Within scalar-relativistic CCSD(T), an isolated pair of neutral Os and Bi atoms (lowest electronic state found, classical scattering by the repulsive part of the potential, by centre-of-mass energy) (remark: not checked against measurements; less sure, as one determinant describes the pair poorly) is found to have a momentum-transfer cross section at 100 eV of 6.14 Å² and a momentum-transfer cross section at 300 eV of 4.07 Å².
A (100)-oriented surface of TiSi$_2$ (titanium disilicide) [Fddd] (axes: 4.8 × 8.3 × 8.5 Å) was studied in optB88-vdW//rev-vdW-DF2 (remark: not checked against measurements; in this method the crystal is unstable against its neighbouring phases), where its γ$_{surf}$ equals 2.11 J m-2.